Calculated properties

| formula | case | theory | remark | result |
|---|---|---|---|---|
| bare Ru(0001) surface | tricarbonyl(1,3-cyclohexadiene)ruthenium adsorbed on a full inhibitor layer of butylphosphonic acid (bound by BuPO3H2 → PC4H10O3* + ½ H2; 5.7 per nm²), less one molecule per cell,, 1.57 nm² of surface per supercell | r²SCAN+rVV10 | not checked against measurements; the reference layer relaxed to a lower form | molecular ΔE_ads (negative for binding) -0.57 eV |
| Si₃H₈* + F* → SiH₃SiH₂SiH₂* + HF* on Si-terminated RhSi(011) (MnP-type, b < a < c) | - | optB88-vdW//rev-vdW-DF2 | the same calculation in rev-vdW-DF2 missed its lab check; only an estimate, as no saddle converged | activation energy relative to the separately adsorbed reactants 1.51 eV |